## Cu3Sr2O5 in Cmmm
WC results
density of states within about 0.4 eV of the Fermi level: 0.269 states/eV per atom

## Ba4CaO5 in I4/m
DFT (PBEsol) results
remark: doubtful
mean electron effective mass: 0.54 electron masses

## CsSnF3 (cesium trifluorostannate) in R3c
r2SCAN meta-GGA results
formation energy: -2.68 eV per atom

## CoNb2 in I4/mmm
HSE06 hybrid DFT results
formation energy: -0.06 eV per atom

## ordered Mg0.25Zn0.75O in R3m
DFT (PBEsol) results
volume: 11.8 Å³ per atom

## Ga3Al2BP6 in Pmm2
GFN1-xTB (tight binding) results
lowest optical phonon at the zone centre (negative if imaginary): 62.10 cm⁻¹

## MoSnS4 in Cm
optB88-vdW results
volume: 21.5 Å³ per atom

## La4O4TeS in Cmmm
DFT (PBEsol) results
remark: without LO-TO splitting
highest zone-center phonon frequency: 535 cm⁻¹

## Sc3As2S in Immm, external pressure of 15 GPa
r2SCAN meta-GGA results
volume: 17.3 Å³ per atom

## LiIrTe2 in R-3m
HSE06 hybrid DFT results
calculated band gap: 1.00 eV

## Ag4NaCl5 in I4/mmm
HSE06 hybrid DFT results
calculated smallest direct gap: 3.928 eV

## Zn4ScLa in P6/mmm
DFT-LDA results
volume: 18.9 Å³ per atom